First-principles data

Q: What does HSE give for ordered GaP0.2Sb0.8 (100) (Imm2) (6.3 Å film)?
A: The VBM depth below vacuum is 5.1 eV.